Calculated properties

KLa4AsTe4 (R-3m) was studied in DFT-r2SCAN, where its E_surf for the lowest-energy termination of the most easily formed face equals 0.41 J/m2 and its work function ϕ of the energetically favoured termination of the easiest-to-form crystal face equals 1.05 eV.